formula	symmetry	system	method	result
ordered Hg0.5Zn0.5Te	#115	-3% (110) biaxial strain	PBE	strain-induced change in total energy 8.801 meV/atom; mean in-plane stress σ_∥ (positive = tensile) -1.478 GPa
AgCuPdSn	#6	+2.4% (100) biaxial strain	SevenNet-0 (machine-learned potential)	strain-induced change in total energy 5.146 meV/atom; mean in-plane stress σ_∥ (positive = tensile) 2.011 GPa
S2Sn	#122	+2.4% (001) biaxial strain, out-of-plane dimension fixed	PBE	strain-induced change in total energy 2.261 meV/atom; mean in-plane stress σ_∥ (positive = tensile) 0.465 GPa
ScGaB2N4	P-42m	-0.8% uniaxial strain along [110]	SevenNet-0 (machine-learned potential)	strain-induced change in total energy 0.590 meV/atom; applied uniaxial stress (σ > 0 for tension) -2.608 GPa
2H-Se2W	-	-4.5% (0001) biaxial strain	GFN1-xTB (tight binding)	strain-induced change in total energy 53.06 meV/atom; mean in-plane stress σ_∥ (positive = tensile) -10.96 GPa
CdZn2O3	P63mc	+2.4% uniaxial strain along [0001]	optB88-vdW	strain-induced change in total energy 3.524 meV/atom; applied uniaxial stress (σ > 0 for tension) 3.709 GPa
AlF4Tl	#140	-0.75% (110) biaxial strain	PBEsol	strain-induced change in total energy 0.812 meV/atom; mean in-plane stress σ_∥ (positive = tensile) -1.075 GPa
MoTa	#166	+4.5% (0001) biaxial strain	EAM (force field)	strain-induced change in total energy 76.75 meV/atom; mean in-plane stress σ_∥ (positive = tensile) 15.80 GPa